DFT results

formula & system & method & remark & mean ICOHP before surface modification of the Si–Ge and Si–Si backbonds that stay unbroken (surface Si that binds 1 of the added F atoms) [eV] & mean ICOHP of the unbroken Si–Ge and Si–Si backbonds after surface modification (surface Si bound to 1 of the added F atoms) [eV] \\
\hline
Si0.5Ge0.5(100), with OH on each dimer's Si and H on its Ge, on alternate sides of the row, after replacing 2.4 OH per nm² by F & 1.23 nm² cell & r²SCAN+rVV10 & from a provisional projection; one random arrangement of the alloy & -5.36 & -5.44 \\